DFT results

BaNiO3 in P63mc, Zr incorporated on the Ba sublattice, 1 in every 6 substituted
functional: BLYP
net spin magnetic moment per cell: 2.001 Bohr magnetons
max. atomic spin moment ms: 0.520 Bohr magnetons

α-cristobalite GeO2, Sc incorporated on the Ge sublattice, 1 in every 8 substituted
functional: DFT (PBEsol)
net spin magnetic moment per cell: 1 Bohr magnetons

Ca3YNi8 in Cm, neutral Ca vacancy (next to 3 Ca, 12 Ni and 1 Y), cell size N_atoms = 36
functional: HSE06 hybrid DFT
D(E) averaged from about 0.4 eV below to about 0.4 eV above EF: 0.448 states/eV per atom

HfFe4Ge2 in P42/mnm, neutral Fe vacancy, relative to the pure elements, supercell of 28 atoms
functional: PET-OMat-S (machine-learned potential)
energy of formation: 0.97 eV

Nb3WCo2 in P4/mmm
functional: r²SCAN+rVV10
calculated VBM–CBM gap: 0.00 eV

LaZnAl(010) slab in Pnma, 9.3 Å thick
functional: HISS
remark: doubtful: it includes the strain energy of another functional's geometry
surface energy: 1.22 J/m^2

MgTi2Sn in P4/mmm, Pb incorporated on the Mg sublattice, 12.5% Pb doping
functional: DFT (PBEsol)
D(E) averaged from about 0.4 eV below to about 0.4 eV above EF: 0.976 states/eV per atom

NbZnGa in P4/nmm, (100) surface, 9.2 Å film
functional: r2SCAN meta-GGA
surface energy: 2.08 J/m^2

MnSn2SbO8 in Cmmm
functional: PBEsol+U
D(E) averaged from about 0.4 eV below to about 0.4 eV above EF: 0.035 states/eV per atom
spin polarisation near the Fermi level: 99.50 %
max. atomic spin moment ms: 3.856 Bohr magnetons

BaZnHgAlGe in C2
functional: r2SCAN meta-GGA
Hg–neighbour distance averaged over the 4 closest atoms: 2.702 Å

Ga2AlNAs2 in Cm, (010) surface, 7.5 Å film
functional: HISS
ionisation energy: 5.89 eV

Na2YScSe4 in P2/m, neutral Y vacancy, cell size N_atoms = 32
functional: r²SCAN+D3(BJ)
remark: doubtful: the moment doesn't fit the electron count, so bands are partly filled on this k-mesh
net spin magnetic moment per cell: 2.667 Bohr magnetons
max. atomic spin moment ms: 0.386 Bohr magnetons

MnNiSn in P63/mmc
functional: PET-OMat-S (machine-learned potential)
formation energy: -0.11 eV per atom

BaNiGe in Cmce
functional: DFT (PBEsol)
bulk modulus K: 58 GPa

Ta2W3Mo2, thin film exposing the (10-11) face, ca. 11 Å thick, in the ordered crystal's own setting
functional: r2SCAN meta-GGA
work function Φ: 3.90 eV

Sr3Rh2Zn in R-3c
functional: HSE06 hybrid DFT
D(E) averaged from about 0.4 eV below to about 0.4 eV above EF: 0.347 states/eV per atom

Ti3MoC3 in Cmcm, (001) surface, 6.4 Å film
functional: HSE06 hybrid DFT
calculated VBM–CBM gap: 0.00 eV

BaPdSn in P213, (001) surface, 7.1 Å film
functional: r2SCAN meta-GGA
work function Φ: 3.26 eV

ScAgGa(10-10) slab in P-62m, 12.8 Å thick
functional: HSE06 hybrid DFT
remark: doubtful
D(E) averaged from about 0.2 eV below to about 0.2 eV above EF: 0.443 states/eV per atom

AcTlSe2 in R-3m
functional: OFR2
calculated VBM–CBM gap: 2.07 eV

Ni7Cu5 in Pmm2
functional: r2SCAN meta-GGA
lattice constant a: 2.478 Å
length of lattice vector b: 7.472 Å
c-axis length: 7.033 Å
ρ: 9.291 g/cm3
nearest-neighbor distance averaged over all atoms: 2.450 Å
Cu–neighbour distance averaged over the 12 closest atoms: 2.496 Å

Mg3Y2Co2(100) slab in Cmmm, 9.3 Å thick
functional: HISS
remark: doubtful: it includes the strain energy of another functional's geometry
surface energy: 1.20 J/m^2

Ti3CuAl2 in P2/m, neutral Al antisite on the Cu site, cell size N_atoms = 24
functional: r2SCAN meta-GGA
D(E) averaged from about 0.4 eV below to about 0.4 eV above EF: 0.864 states/eV per atom

BaMgCu in P4/nmm, neutral Mg vacancy, 24-atom cell, from the pure elements
functional: DFT (PBEsol)
energy of formation: 1.11 eV

MnAu4Ag(101) slab in P4/mmm, 12.5 Å thick
functional: DFT (PBEsol)
remark: not the ground state; doubtful
spin polarisation near the Fermi level: -23.43 %

beta-LiAlH4(001) slab, 5.2 Å thick
functional: HSEsol
calculated VBM–CBM gap: 5.34 eV

Pt2AuZn3 in P4/mmm
functional: HSE06 hybrid DFT
D(E) averaged from about 0.2 eV below to about 0.2 eV above EF: 0.224 states/eV per atom

1T-VS2 in P-3m1
functional: r²SCAN+D3(BJ)
D(E) averaged from about 0.4 eV below to about 0.4 eV above EF: 0.575 states/eV per atom
spin polarisation near the Fermi level: 66.52 %
max. atomic spin moment ms: 1.159 Bohr magnetons

SrMg4Pd2 in P42/mnm, Au substituting for Pd, 1 in 8
functional: r2SCAN meta-GGA
D(E) averaged from about 0.4 eV below to about 0.4 eV above EF: 0.399 states/eV per atom

V12GaCoRh2 in Fm-3
functional: MACE-MPA-0 (machine-learned potential)
vt (polycrystal): 3.110 km/s
elastic-constant Debye temperature TD: 438.6 K

Ba7Al13 in P-3m1, Ga incorporated on the Al sublattice (6-fold site), 1 in every 26 substituted
functional: HSE06 hybrid DFT
D(E) averaged from about 0.4 eV below to about 0.4 eV above EF: 0.373 states/eV per atom

TeSeO4 in C2221
functional: DFT (PBEsol)
shear modulus (VRH average): 20.44 GPa
polycrystalline Young's modulus (Hill): 51.65 GPa
maximum zone-centre vibrational frequency of the computational cell: 773.9 1/cm
Voigt-Reuss-Hill Poisson ratio ν_VRH: 0.263
speed of sound (longitudinal, polycrystalline): 3.448 km/s
vt (polycrystal): 1.955 km/s